N-decorated O vacancy near the interface of amorphous HfO2 on amorphous SiO2, z = 0.8 Å into amorphous SiO2, with z = 0 at interface 1
functional: HSE06
remark: one site in one model; shallow levels aren't counted
stable defect charge at EF − EV = 0, with EV that of a-HfO2: 1 e
stable charge state at the CBM of amorphous HfO2: -1 e